First-principles data

AgKO2 (Cmcm, #63) / r2SCAN / one-third of the trace of the high-frequency dielectric tensor: 3.937 / directionally averaged long-wavelength refractive index: 1.984
AlZn2NaSe3S (Cm, #8) / r2SCAN+D4 / one-third of the trace of the high-frequency dielectric tensor: 5.175 / directionally averaged long-wavelength refractive index: 2.275
Cs2NaLiTe2 (P-4m2) / r2SCAN / one-third of the trace of the high-frequency dielectric tensor: 4.063 / directionally averaged long-wavelength refractive index: 2.016 / linear birefringence (e-ray index minus o-ray index): -0.054
BiYO4 (I4_1/amd, #141) / LDA (remark: doubtful) / one-third of the trace of the high-frequency dielectric tensor: 5.586 / directionally averaged long-wavelength refractive index: 2.363
Cu2BaS2 (I4_1/amd, #141), -2% (001) biaxial strain / PBEsol / one-third of the trace of the high-frequency dielectric tensor: 6.436 / directionally averaged long-wavelength refractive index: 2.537
LaInO3 (R-3c) / PBEsol / one-third of the trace of the high-frequency dielectric tensor: 4.969 / directionally averaged long-wavelength refractive index: 2.229 / linear birefringence (e-ray index minus o-ray index): -0.127
SrCaO2 (Pnma) / PBEsol / one-third of the trace of the high-frequency dielectric tensor: 3.872 / directionally averaged long-wavelength refractive index: 1.968
HgCdMgTe3 (Cm, #8) / PBEsol (remark: doubtful) / one-third of the trace of the high-frequency dielectric tensor: 9.353 / directionally averaged long-wavelength refractive index: 3.058
TaCs2OF5 (I4mm, #107) / PBEsol / one-third of the trace of the high-frequency dielectric tensor: 2.249 / directionally averaged long-wavelength refractive index: 1.500 / linear birefringence (e-ray index minus o-ray index): 0.038
ZrHfMg2N4 (P2/m, #10) / PBEsol (remark: doubtful) / one-third of the trace of the high-frequency dielectric tensor: 8.411 / directionally averaged long-wavelength refractive index: 2.900
Ga2SrB2O7 (R32, #155) / PBEsol / one-third of the trace of the high-frequency dielectric tensor: 2.700 / directionally averaged long-wavelength refractive index: 1.643 / linear birefringence (e-ray index minus o-ray index): -0.046
Au2KCs3AsP (Pm, #6), +2% equibiaxial strain in (001), other strain components zero / r2SCAN (remark: doubtful) / one-third of the trace of the high-frequency dielectric tensor: 6.184 / directionally averaged long-wavelength refractive index: 2.487